P_Ge in Ge1 Si7 (P-43m, #215) (1 in 8) was studied in DFT (PBE), where its lattice parameter a equals 5.497 angstrom, its average nearest-neighbor distance at the 4-coordinate dopant site equals 2.366 angstrom and its ΔV_atom/V_atom equals -0.628 %.